## cassiterite (tin dioxide), O self-interstitial, charge +1, spin 1/2, about C1 symmetry, nucleus: Sn with 6 O at 2.06 to 2.07 Å, 4.27 Å from the atom with the most spin
DD-PBE0 on HSE06 geometries results
remark: the isotropic part lacks core polarization
Fermi contact term of the ¹¹⁹Sn hyperfine interaction: 6.72 MHz
¹¹⁹Sn dipolar hyperfine coupling T (A∥ = a_iso + 2T): -0.32 MHz